1. Si–Ge bond scission in Si(GeH3)(OH)2-GeH3, a molecular model of SiGe, via acidic hydrolysis with H3O⁺ in water, 3 further explicit waters, etchant at 1 mol/L, direct path with no adduct: ωB97M-V/SMD//B3LYP-D4 (remark: this method missed its lab check; probably too high, as the hydronium must stay beside the bond; ωB97M-V's barriers for Ge and SiGe are far above those from measured etch rates) gas-phase electronic term ΔE‡_gas of the Gibbs energy of activation at 25 °C 201.4 kJ mol⁻¹, ΔΔG‡_solv (continuum model, 25 °C) -150.7 kJ mol⁻¹, zero-point vibrational energy (ZPVE) contribution to the Gibbs energy of activation at 25 °C 10.7 kJ mol⁻¹, thermal enthalpy part of the Gibbs energy barrier at 25 °C -7.4 kJ mol⁻¹, contribution of the entropy of activation to ΔG‡ at 25 °C (−TΔS‡) 69.8 kJ mol⁻¹
2. gas-phase reaction BiMe2F → BiMe2 + F: ωB97M-V//PBE0-D3(BJ) (remark: not checked against measurements) DH_298 (bond dissociation enthalpy) 419.7 kJ mol⁻¹, Δ_rG (298 K, 1 bar) 381 kJ mol⁻¹, Δ_rG (500 K, 1 bar) 355 kJ mol⁻¹, Δ_rG (700 K, 1 bar) 328 kJ mol⁻¹
3. amorphous InGaZnO4 with a low mass density of 4.75 g cm⁻³, In atom (neighbours O at 2.07, 2.16, 2.20, 2.27, 2.27 and 2.31 Å; nearest metal Ga at 2.99 Å), defect-free, quenched sample 5: HSE06 ΔSCF on r2SCAN geometries (remark: not checked against measurements; a learned potential made the glass) ΔBE(In 3d) relative to the In mean in the defect-free film -0.17 eV
4. clean (110) facet of Mo, reaction Mo(NtBu)2(NMe2)2 → Mo(NtBu)(NMe2)2* + NtBu* (Mo(NtBu)2(NMe2)2 = bis(tert-butylimido)bis(dimethylamido)molybdenum) at a full inhibitor layer of (dimethylamino)trimethylsilane (bound by SiMe3(NMe2) → SiC5H14N* + ½ H2; 2.0 per nm²), less one molecule per cell,, 1.54 nm² cell, gas at 10 Pa: transition-state theory on rev-vdW-DF2//r2SCAN+rVV10 (remark: not checked against measurements; the inhibitors move aside, over an unknown barrier; the product can fall back, so it assumes a further step that takes 1 s; with estimated vibrations) log10 of the net rate per site in s⁻¹ at 150 °C, ignoring competing reactions 0.9, log10 of the net rate per site in s⁻¹ at 250 °C, ignoring competing reactions 0.7, log10 of the net rate per site in s⁻¹ at 350 °C, ignoring competing reactions 0.6
5. ZnS (F-43m), twin lamella three spacings thick on (111), both faces together: LDA on r2SCAN geometries (remark: not checked against measurements) planar fault energy 15.2 mJ/m²
6. wurtzite-structure Al0.75Sc0.25N with 8.33% of its cation sites occupied by La, (0001) film at +1% biaxial strain, one quasi-random Al32Sc12La4N48 cell, single domain: DFT-LDA (remark: the same calculation in r2SCAN+rVV10 missed its lab check) substrate-clamped piezoelectric constant d33,f in the out-of-plane direction 13.78 pm/V
7. complexation equilibrium [La(HO2)2(H2O)5]⁺ + HO2⁻ ⇄ [La(HO2)3(H2O)3] + 2 H2O in water, ligand, in any protonation state: peroxide: LC-ωPBE-D3(BJ)/SMD//B3LYP-D4 with no outer waters (remark: the same calculation in ωB97M-V/SMD missed its lab check; the method's mean absolute error on like measurements is 8.8 log units) log K for binding at 25 °C 8.6
8. adsorbed GeBr4 on alpha-cristobalite SiO2(101), 4.9 single SiOH/nm², coverage 0.61 per nm², intact: RPBE-D3//r2SCAN+rVV10 (remark: the same calculation in r2SCAN+rVV10 missed its lab check) E_ads (negative for stable adsorption) -0.48 eV
9. amorphous SiBCN with 8% H (modelled as Si28B24N54C8H10), reaction Si-N + H2O → Si-OH + H-N of one molecule with one Si-N bond, mean over 3 typical bonds: r2SCAN+rVV10 (remark: this method missed its lab check on reaction energies; the glass is a bond-switching model; this glass's gap and easiest reactions may be those of defects; many such bonds gave no path; at some sites the attacked bond doesn't fully break) reaction energy relative to the gas-phase molecule and the pristine glass (negative = exothermic) 0.79 eV
10. dissociative (e,2e) ionization of gas-phase Fe(CO)2(NO) to CO⁺ and neutral Fe(CO)(NO): ωB97M-V//ωB97X-D3(BJ) (remark: not checked against measurements; spin-contaminated) thermodynamic threshold (T = 0 K) 15.31 eV
11. cubic Mo3Al (#223), V_Mo–V_Al complex: RPBE + transition-state theory with r2SCAN vibrations (remark: the same calculation in r2SCAN missed its lab check on diffusion in compounds; a lower path may exist) log10(D_defect / cm² s⁻¹) at 300 °C -15.6
12. an isolated pair of neutral B and Ca atoms, lowest electronic state found, relative to the separate atoms: scalar-relativistic CCSD(T) (remark: not checked against measurements) V(r = 0.35 Å) 705.3 eV, V(r = 0.4 Å) 507.7 eV, V(r = 0.45 Å) 379.0 eV, V(r = 0.5 Å) 292.2 eV, V(r = 0.6 Å) 182.9 eV, V(r = 0.7 Å) 114.1 eV
13. W(100) without adsorbates, one impact of a neutral 25 eV He atom, incident along the normal, on a line that passes 1.87 Å from W at the top and 0.60 Å from W 1.5 Å below the top, slab at 0 K, depths below the host's highest atom, negative above it: r2SCAN molecular dynamics (remark: one trajectory, not a mean) increase in potential energy at t = 0.4 fs 0.07 eV, increase in potential energy at t = 2.3 fs 0.25 eV, increase in potential energy at t = 4.1 fs 0.68 eV, increase in potential energy at t = 6.1 fs 1.59 eV, increase in potential energy at t = 8 fs 3.23 eV, increase in potential energy at t = 10.1 fs 6.97 eV
14. gaseous PH2Br, name: bromophosphine: r2SCAN-D4//ωB97X-D3(BJ) (remark: this method's mean absolute error is over its lab check's limit) vertical IP 9.74 eV
15. hexagonal ReBe2 (#194): r2SCAN + SOC + Boltzmann transport (remark: the same calculation in r2SCAN missed its lab check) ρ_a(673 K), phonon-limited 48.1 μΩ·cm, electron-phonon resistivity at 673 K along [001] 33.8 μΩ·cm, direction-averaged phonon-limited resistivity at 673 K 42.2 μΩ·cm
16. the Σ33 (714)[11-2] symmetric tilt grain boundary in rock-salt TiN: DFT (PBEsol) (remark: not checked against measurements) grain boundary energy 2.536 J/m²
17. SiFN(CH3)2* → N(CH3)2* + SiF* on Si-terminated tetragonal WSi2(112): harmonic transition-state theory on RPBE//rev-vdW-DF2 (remark: the surface itself rearranges) log10 of the forward rate constant in s⁻¹ at 200 °C 13.0, log10 of the forward rate constant in s⁻¹ at 300 °C 13.1, log10 of the forward rate constant in s⁻¹ at 400 °C 13.1, log10 k_b (s⁻¹ per site, unit coverages) at 300 °C 9.2
18. BN (F-43m), interstitial Cu, charge -1: DFT (r2SCAN) distance between Cu and its nearest B neighbour 1.73 angstrom, radial force constant of the shortest Cu–B pair 22.6 eV/Å², distance between Cu and its nearest N neighbour 1.78 angstrom, radial force constant of the shortest Cu–N pair 22.7 eV/Å², Cu–N distance (2nd to 3rd nearest N atoms) 1.82 angstrom, radial force constant k_r between Cu and each of the 2nd to 3rd closest neighbouring N atoms 16.6 eV/Å²
19. an isolated pair of neutral Se and Nb atoms, lowest electronic state found, relative to the separate atoms: scalar-relativistic r2SCAN (remark: not checked against measurements) V(r = 1.3 Å) 46.60 eV, V(r = 1.4 Å) 28.85 eV, V(r = 1.5 Å) 16.93 eV, V(r = 1.6 Å) 8.927 eV, V(r = 1.8 Å) 0.032 eV, V(r = 2 Å) -3.610 eV
20. 2H-MoSe2, substitutional N impurity at the Se site, with the pure elements as reservoirs: r2SCAN+rVV10 with HSE06 band edges (remark: not checked against measurements) formation energy ΔE_f with the Fermi level at the center of the bandgap 1.31 eV, preferred defect charge q with the electron chemical potential at mid-gap -1 e
21. gaseous MoClBr2⁺, triplet, cation of: dibromochloromolybdenum: ωB97X-D3(BJ) Mo Hirshfeld charge 0.75 e, Cl Hirshfeld charge 0.06 e, minimum Hirshfeld charge on a single Br atom 0.07 e, maximum Br partial atomic charge (Hirshfeld) 0.12 e, Hirshfeld spin on Mo 1.81, Hirshfeld spin on Cl 0.01
22. dimerized Si(100)-(2×1) with one NH2 at the same end of every dimer in the row and one H at the opposite end, etch step (*Si)2(*SiH)Si(NH2) + HCl(g) → (*Si)2(*SiH)SiCl + NH3(g) (HCl replacing NH2), 1.18 nm² cell: r2SCAN+rVV10 (remark: the saddle covers only a later part of the step; so low a frequency is only rough) lower limit of the transition-state imaginary vibrational frequency 132 cm⁻¹
23. Rh(cod) adsorbed on Rh(211), cod: 1,5-cyclooctadiene: RPBE//rev-vdW-DF2 (remark: the same calculation in rev-vdW-DF2 missed its lab check) formation energy w.r.t. Rh(s) + CH4(g) + H2(g) 8.41 eV
24. polar o-Hf0.5Zr0.5O2 with 6.25% of the cations replaced by La and 1.56% of the O sites left vacant as compensation, (111) film at 0% biaxial strain, one quasi-random Hf15Zr15La2O63 cell, single domain, axis 1 the long one and 3 along the polarization as counted from fluorite: DFT (PBEsol) (remark: not checked against measurements) substrate-clamped piezoelectric constant d33,f in the out-of-plane direction -3.22 pm/V